Calculations on Ga2NbTa2 (space group P4/mbm) with PET-OMAD-S (machine-learned potential) yield an E_f of -0.34 eV atom⁻¹.

With TPSS, we obtain for AlCNbZr (space group P6_3mc) an E_f of -0.69 eV atom⁻¹.